First-principles data

intermetallic Ag$_{8}$Ni [I4/mmm] by DFT (PBEsol) → average DOS within approximately ±0.2 eV of the Fermi level 0.335 states/eV per atom, VRH shear modulus G 38.68 GPa, E$_{VRH}$ 105.3 GPa, elastic stiffness coefficient c$_{11}$ 186.0 GPa, elastic stiffness coefficient c$_{12}$ 78.68 GPa, elastic stiffness coefficient c$_{13}$ 115.1 GPa
intermetallic Ti$_{2}$PtPdGa$_{2}$ [P$\bar{6}$m2] by DFT (PBEsol) → average DOS within approximately ±0.2 eV of the Fermi level 0.623 states/eV per atom
Ti3NbB4 [R-3m] by DFT (PBEsol) → average DOS within approximately ±0.2 eV of the Fermi level 0.496 states/eV per atom
intermetallic CuCo$_{2}$Sn$_{2}$ [Pmma], +1.6% biaxial strain parallel to (100), zero out-of-plane strain by r2SCAN meta-GGA → average DOS within approximately ±0.2 eV of the Fermi level 0.494 states/eV per atom, spin polarization around the Fermi energy -16.52 %, maximum local spin moment 1.031 μ_B
intermetallic Nb$_{2}$VAu$_{2}$ [I4/mmm] by DFT-LDA → average DOS within approximately ±0.2 eV of the Fermi level 0.766 states/eV per atom
Hf$_{2}$InP (hafnium indium phosphide) [P6$_{3}$/mmc], under biaxial strain of +0.75% in the (0001) plane by DFT (PBEsol) → average DOS within approximately ±0.2 eV of the Fermi level 0.297 states/eV per atom, energy difference ΔE with respect to the unstrained lattice 1.032 meV atom⁻¹, average in-plane stress (σ$_{xx}$ + σ$_{yy}$)/2 (tensile > 0) 1.170 GPa
intermetallic NdIr$_{2}$Cd [Pmma] by WC → average DOS within approximately ±0.2 eV of the Fermi level 6.189 states/eV per atom
Pd6FeAl2 [Fmmm] by DFT (PBEsol) → average DOS within approximately ±0.2 eV of the Fermi level 0.674 states/eV per atom, spin polarization around the Fermi energy -50.52 %, maximum local spin moment 3.088 μ_B
intermetallic Ti$_{3}$MoCu$_{3}$ [R3m], at 3 GPa by DFT (PBEsol) → average DOS within approximately ±0.2 eV of the Fermi level 0.976 states/eV per atom
Zr3TiSe [Pm-3m] by DFT (PBEsol) → average DOS within approximately ±0.2 eV of the Fermi level 1.046 states/eV per atom
MgHfCo2 [Fm-3m] by LAK → average DOS within approximately ±0.2 eV of the Fermi level 0.131 states/eV per atom
InGe2Te3 [Immm] by rMS-RPBEl → average DOS within approximately ±0.2 eV of the Fermi level 0.344 states/eV per atom
Cu$_{4}$Ge (copper germanide) [P4/nbm] by DFT (PBEsol) (remark: doubtful) → average DOS within approximately ±0.2 eV of the Fermi level 0.250 states/eV per atom
Hf$_{2}$ZrTiSi$_{4}$ (hafnium zirconium titanium silicide) [Pm], under uniaxial strain of -3% in the [100] direction by revTPSS → average DOS within approximately ±0.2 eV of the Fermi level 0.249 states/eV per atom
intermetallic Mn$_{2}$NiAl$_{3}$ [P4/mmm] by vdW-DF-cx → average DOS within approximately ±0.2 eV of the Fermi level 0.497 states/eV per atom, spin polarization around the Fermi energy -30.32 %, maximum local spin moment 2.058 μ_B
MgSrCaFeO6 [F-43m] by OFR2 → average DOS within approximately ±0.2 eV of the Fermi level 0.307 states/eV per atom, spin polarization around the Fermi energy -99.17 %, maximum local spin moment 2.256 μ_B
Ti$_{3}$HfCN$_{3}$ [P4/mmm], under uniaxial strain of +4.5% in the [110] direction, other dimensions fixed by r²SCAN+SOC → average DOS within approximately ±0.2 eV of the Fermi level 0.404 states/eV per atom
intermetallic Sc$_{4}$Ag$_{2}$ZnAl [R$\bar{3}$m] by r2SCAN meta-GGA → average DOS within approximately ±0.2 eV of the Fermi level 0.728 states/eV per atom, VRH shear modulus G 36.00 GPa, E$_{VRH}$ 94.66 GPa, elastic stiffness coefficient c$_{11}$ 149.9 GPa, elastic stiffness coefficient c$_{12}$ 62.26 GPa, elastic stiffness coefficient c$_{13}$ 43.29 GPa
Sc$_{4}$BiS$_{3}$ (scandium bismuth sulfide) [I4/mmm] by DFT (PBEsol) → average DOS within approximately ±0.2 eV of the Fermi level 0.469 states/eV per atom
V$_{4}$TiC$_{5}$ (vanadium titanium carbide) [R$\bar{3}$m] by MN15-L → average DOS within approximately ±0.2 eV of the Fermi level 0.347 states/eV per atom
Ca$_{2}$La$_{2}$Pd$_{2}$CuAg [Cm], at 1 GPa by r2SCAN meta-GGA → average DOS within approximately ±0.2 eV of the Fermi level 0.663 states/eV per atom
intermetallic TiFeGa [I4mm], fixed VFeGa cell by HSEsol → average DOS within approximately ±0.2 eV of the Fermi level 0.478 states/eV per atom, average v$_{F}$ 3.817 10⁵ m/s, VRH shear modulus G 102.8 GPa, E$_{VRH}$ 273.0 GPa, elastic stiffness coefficient c$_{11}$ 439.7 GPa, elastic stiffness coefficient c$_{12}$ 161.8 GPa
Ga$_{4}$NP$_{2}$Sb [Pmm2] by DFT (PBEsol) → average DOS within approximately ±0.2 eV of the Fermi level 0.178 states/eV per atom
intermetallic Co$_{4}$PdPt$_{3}$ [P$\bar{6}$m2], fixed Co$_{4}$Ni$_{3}$Pd cell by rSCAN → average DOS within approximately ±0.2 eV of the Fermi level 0.723 states/eV per atom, spin polarization around the Fermi energy -62.56 %, maximum local spin moment 1.907 μ_B
In$_{5}$PSb$_{4}$ [Cmmm], at 1 GPa by DFT-LDA → average DOS within approximately ±0.2 eV of the Fermi level 0.491 states/eV per atom
intermetallic Ni$_{2}$Fe [P2/m] by WC → average DOS within approximately ±0.2 eV of the Fermi level 0.891 states/eV per atom, spin polarization around the Fermi energy -64.62 %, maximum local spin moment 2.688 μ_B
Fe$_{6}$NO [R$\bar{3}$] by HSE06 hybrid DFT → average DOS within approximately ±0.2 eV of the Fermi level 0.308 states/eV per atom, spin polarization around the Fermi energy -27.99 %, maximum local spin moment 3.281 μ_B
Hg4Cu3 [I4/mmm] by optB88-vdW (remark: doubtful: it relaxed to a cell whose proportions differ from the given one's by over 8%) → average DOS within approximately ±0.2 eV of the Fermi level 0.244 states/eV per atom
AlRuNi2C [P4/mmm] by AM05 → average DOS within approximately ±0.2 eV of the Fermi level 0.499 states/eV per atom
Ca$_{2}$Cu$_{3}$PdGe$_{2}$P$_{2}$ [C2], under biaxial strain of +0.8% in the (001) plane by r2SCAN meta-GGA → average DOS within approximately ±0.2 eV of the Fermi level 0.255 states/eV per atom, energy difference ΔE with respect to the unstrained lattice 0.949 meV atom⁻¹, average in-plane stress (σ$_{xx}$ + σ$_{yy}$)/2 (tensile > 0) 1.256 GPa
Sc$_{2}$Ir$_{3}$PdSi$_{4}$ (scandium iridium palladium silicide) [P$\bar{4}$m2] by LDA+U+SOC → average DOS within approximately ±0.2 eV of the Fermi level 0.429 states/eV per atom
cerium cobalt boride (CeCo3B2) [P6/mmm], +2% biaxial strain in the (0001) plane by LAK → average DOS within approximately ±0.2 eV of the Fermi level 0.528 states/eV per atom